MgNi$_5$ (space group Cmmm)
functional: GGA-PBEsol
electronic DOS in a window of about ±0.2 eV centered on the Fermi energy: 1.279 states/eV per atom
spin polarisation near the Fermi level: -63.32 %
shear modulus (VRH average): 83.93 GPa
VRH-averaged elastic modulus E: 216.7 GPa
maximum local spin moment: 0.454 μ_B
Poisson's ratio from the Hill-averaged bulk and shear moduli: 0.291

NbCoNiSi$_2$ (space group I$\bar{4}$m2)
functional: TM
electronic DOS in a window of about ±0.2 eV centered on the Fermi energy: 0.558 states/eV per atom
spin polarisation near the Fermi level: 26.64 %
maximum local spin moment: 0.385 μ_B

Ta3In (space group Cmmm)
functional: r2SCAN+SOC
electronic DOS in a window of about ±0.2 eV centered on the Fermi energy: 0.854 states/eV per atom
average band velocity magnitude at E$_F$: 3.991 10⁵ m/s
relative total energy (P4/mmm phase taken as zero): 49.58 meV per atom

TaW5 (space group Cmmm), at 6 GPa
functional: r2SCAN meta-GGA
electronic DOS in a window of about ±0.2 eV centered on the Fermi energy: 0.342 states/eV per atom

Ti$_5$Ru (space group Cmmm)
functional: HSE06 hybrid DFT
electronic DOS in a window of about ±0.2 eV centered on the Fermi energy: 0.725 states/eV per atom

Ti$_3$MoCo$_2$ (space group Fmm2)
functional: HSE06 hybrid DFT
electronic DOS in a window of about ±0.2 eV centered on the Fermi energy: 0.865 states/eV per atom

Sr$_4$CdCuP$_2$As$_2$ (space group Pm)
functional: HSE06 hybrid DFT
electronic DOS in a window of about ±0.2 eV centered on the Fermi energy: 0.282 states/eV per atom

Au$_2$AgIn (space group I$\bar{4}$m2)
functional: r2SCAN+rVV10
electronic DOS in a window of about ±0.2 eV centered on the Fermi energy: 0.278 states/eV per atom
average band velocity magnitude at E$_F$: 11.59 10⁵ m/s